| compound | symmetry | case | theory | remark | result |
|---|---|---|---|---|---|
| HfZrO4 | P2_1 | Ge atom occupying a Zr lattice site, chemically ordered alloy, growth conditions giving the lowest formation energy, Δμ(Ge) = -3.38 eV, Δμ(Zr) = -9.04 eV with respect to elemental Ge and Zr | r²SCAN with HSE06 band edges | not checked against measurements | formation energy at the VBM for charge state +2 -0.38 eV; formation energy at the VBM for charge state 0 1.32 eV; formation energy at the VBM for charge state -1 5.35 eV; formation energy at the VBM for charge state -2 8.87 eV; formation energy with the Fermi level at midgap 1.32 eV |
| surface reaction COOH_ads → CO_ads + OH_ads at the Al/Ni-terminated (110) surface of NiAl | - | - | rev-vdW-DF2 | this method missed its lab check | barrier height from the adsorbed reactant to the transition state 0.50 eV |
| gas-phase ion-pair formation e⁻ + SiCl3(StBu) → SiCl2(StBu)⁺ + Cl⁻ + e⁻ | - | - | ωB97M-V//ωB97X-D3(BJ) | not checked against measurements | thermodynamic threshold energy at 0 K 7.85 eV |
| gas-phase dissociative electron attachment e⁻ + Me-amd → CH3NCNCH3 + CH3⁻ | - | parent molecule: the neutral radical of the N,N'-dimethylacetamidinato ligand | B2GP-PLYP-D3(BJ)//ωB97X-D3(BJ) | not checked against measurements | thermodynamic threshold energy at 0 K 0.93 eV |